Computed values

compound & symmetry & system & functional & remark & result \\
\hline
orthorhombic intermetallic WCoPt (010) & Imm2, #44 & film thickness 9.2 Å & mBEEF & doubtful: it includes the strain energy of another functional's geometry & specific surface energy 2.74 J m-2 \\
orthorhombic MoSTe & Pnma, #62 & Bi-on-Te substitution, 1 out of 8 & HSE06+D3(BJ) & - & theoretical largest energy gap near the Fermi level 0.354 eV; theoretical energy of the lowest unoccupied state relative to the highest occupied state 0.000 eV \\
Hf3CrAl3Ge2 & P31m & - & HSE06 & - & near-Fermi-level density of states (DOS, window half-width ≈ 0.4 eV) 0.255 states/eV per atom \\
rhombohedral Sc$_{4}$C$_{2}$F & R-3m, #166 & neutral vacant C site, 28-atom host supercell & HSE06 & - & near-Fermi-level density of states (DOS, window half-width ≈ 0.4 eV) 0.485 states/eV per atom \\
triclinic SnGe$_{3}$RuP$_{4}$ & P1, #1 & - & MS-PBEl & doubtful: it includes the strain energy of another functional's geometry & ΔH$_{f}$ -0.16 eV per atom \\
rhombohedral intermetallic PdNi$_{6}$ & R-3m, #166 & - & mBEEF & - & near-Fermi-level density of states (DOS, window half-width ≈ 0.2 eV) 1.065 states/eV per atom; DOS spin polarization near E$_{F}$ -71.69 %; largest atomic spin magnetic moment 0.840 Bohr magnetons \\
monoclinic ordered Hf$_{0.8}$Zr$_{0.2}$Se$_{2}$ & C2/m, #12 & free-standing 2D crystal, 2L & PET-OMAD-S+D3(BJ) (machine-learned potential) & - & cleavage energy E$_{cl}$ 0.76 J m-2 \\
orthorhombic intermetallic Co$_{3}$Pt$_{3}$Ni$_{2}$ & Immm, #71 & - & r²SCAN & - & volume 12.7 Å³/atom \\